First-principles data

We ran r2SCAN molecular dynamics on the O recoil in InGaZnO<sub>4</sub> (layered, Ga/Zn-ordered structure, axes b < a < c, bonded to 1 Ga and 3 In, 182-atom cell at 0 K, kicked along [-1 0.76 0.51], 20° from pointing at a bonded neighbour, on a line that passes 0.8 Å from the In atom 2.1 Å ahead, one trajectory after a recoil of 29.7 eV) (remark: may be off, as a trajectory didn't conserve energy well) and found that its recoil atom displacement after 2.97 fs is 0.55 Å, its recoil atom displacement after 4.17 fs is 0.76 Å, its recoil atom displacement after 5.41 fs is 0.95 Å, its recoil atom displacement after 8.31 fs is 1.20 Å, its recoil atom displacement after 12.78 fs is 1.37 Å and its recoil atom displacement after 19.18 fs is 1.71 Å.
When a recoiling In atom in InGaAs2 (CuAu-ordered zinc blende structure, bonded to 4 As, 144-atom cell at 0 K, kicked about 3° off [111], 2° from pointing at a bonded neighbour, on a line that passes 0.1 Å from the As atom 2.6 Å ahead, one trajectory after a recoil of 10.9 eV) is calculated with r2SCAN molecular dynamics, the recoil atom displacement after 75.88 fs is 1.10 Å, the recoil atom displacement after 114.81 fs is 1.12 Å, the recoil atom displacement after 167.12 fs is 1.32 Å, the recoil atom displacement after 249.62 fs is 1.67 Å, the recoil atom displacement after 377.12 fs is 1.13 Å and the recoil atom displacement after 557.12 fs is 0.50 Å.
When the Se recoil in WSe<sub>2</sub> (2H polytype, 3-fold W-coordinated, 150-atom supercell at 0 K, r2SCAN+rVV10 lattice constants, recoil along [-0.18 -0.82 1 0.12], 50° from the nearest bond direction, impact parameter 0.8 Å to the W atom 4.1 Å ahead, single trajectory at a 51.4 eV recoil) is calculated with r2SCAN molecular dynamics, the recoil atom displacement after 61.3 fs is 3.08 Å, the recoil atom displacement after 91.77 fs is 3.37 Å, the recoil atom displacement after 139.07 fs is 3.09 Å, the recoil atom displacement after 205.62 fs is 2.14 Å, the recoil atom displacement after 311.57 fs is 1.67 Å and the recoil atom displacement after 463.52 fs is 0.26 Å.
When the F recoil in AlF<sub>3</sub> (176-atom α-AlF<sub>3</sub> supercell at 0 K, 2-fold Al-coordinated recoil atom, direction ≈ [10-10] + 3°, 49° to the nearest bond, b = 0.3 Å for the F atom 5.0 Å ahead, one trajectory, T<sub>recoil</sub> = 29.7 eV) is calculated with r2SCAN molecular dynamics, the recoil atom displacement after 30.27 fs is 2.67 Å, the recoil atom displacement after 45.41 fs is 3.20 Å, the recoil atom displacement after 70.15 fs is 3.16 Å, the recoil atom displacement after 101.1 fs is 3.50 Å, the recoil atom displacement after 151.48 fs is 3.95 Å and the recoil atom displacement after 226.79 fs is 4.40 Å.